DFT results

alpha-GeTe (R3m), +0.5% uniaxial strain along [1-100] by HSE06 → mean transverse strain ε_trans -0.158 %
ordered Mg0.2Cd0.4Hg0.4Se (I-4m2), uniaxial strain ∥ [110]: -1.2% by HSE06 → mean transverse strain ε_trans 0.497 %
ferroelectric LiNbO3, uniaxial strain ∥ [0001]: -1.2% by r2SCAN → mean transverse strain ε_trans 0.324 %
Ga2Te5 (I4/m), uniaxial strain ∥ [001]: +1.2% by r2SCAN → mean transverse strain ε_trans -0.264 %
SnMgSe2 (P63mc), uniaxial strain ∥ [1-100]: -0.8% by r²SCAN+rVV10 → mean transverse strain ε_trans 0.284 %
LaIrZn (P-6m2), +1.6% uniaxial strain along [1-100] by r2SCAN → mean transverse strain ε_trans -0.781 %
Ga4Al3PAs6 (R3m), uniaxial strain ∥ [0001]: +1.5% by HSE06 → mean transverse strain ε_trans -0.267 %
akimotoite (MgSiO3) (R-3), uniaxial strain ∥ [1-100]: +0.75% by r2SCAN → mean transverse strain ε_trans -0.176 %
Na2LiAg3C6 (R32), uniaxial strain ∥ [11-20]: +2.25% by r2SCAN → mean transverse strain ε_trans -0.799 %
IrAg2CuAl4 (P3m1), -1.6% uniaxial strain along [11-20] by r2SCAN → mean transverse strain ε_trans 0.596 %
NaYAs2O7 (C2), uniaxial strain ∥ [100]: +1% by r2SCAN → mean transverse strain ε_trans -0.262 %
ScAl2N3 (P-6m2), uniaxial strain ∥ [1-100]: +0.75% by HSE06 → mean transverse strain ε_trans -0.264 %
CaYPt2 (P4/mmm), uniaxial strain ∥ [001]: +0.75% by r2SCAN → mean transverse strain ε_trans -0.207 %
ordered MgMnSi0.75Ge0.25 (I4mm), uniaxial strain ∥ [110]: +1% by r2SCAN (remark: not the ground state; doubtful: the cells may be in different spin or electronic states, so their differences needn't come from the stated change) → mean transverse strain ε_trans 1.284 %
1T-TaSe2, uniaxial strain ∥ [1-100]: -1% by r²SCAN+D3(BJ) → mean transverse strain ε_trans 0.199 %
Ti2Pt2NiCuAl2 (P-4m2), uniaxial strain ∥ [001]: -3% by PBEsol → mean transverse strain ε_trans 1.443 %
MgAg2SnSe4 (P-42m), -3% uniaxial strain along [001] by r2SCAN → mean transverse strain ε_trans 1.267 %
Hf3Nb5Ru4 (I4/mmm), uniaxial strain ∥ [001]: -1% by r2SCAN → mean transverse strain ε_trans 0.334 %
ordered CuIn0.5Al0.5S2 (I-42m), uniaxial strain ∥ [001]: -1.5% by HSE06 → mean transverse strain ε_trans 0.538 %
Sb2Se2Te (R3m), -3% uniaxial strain along [0001] by r²SCAN+D3(BJ) → mean transverse strain ε_trans 0.629 %
Ta3AlC2 (P63/mmc), +0.5% uniaxial strain along [0001] by r2SCAN → mean transverse strain ε_trans -0.114 %
BaPtZnIn (R3m), -0.75% uniaxial strain along [0001] by r2SCAN → mean transverse strain ε_trans 0.154 %
CaTe (P63/mmc), +1% uniaxial strain along [1-100] by r2SCAN → mean transverse strain ε_trans -0.246 %
Ga2Se2Te (I41md), +1% uniaxial strain along [001] by r2SCAN → mean transverse strain ε_trans -0.157 %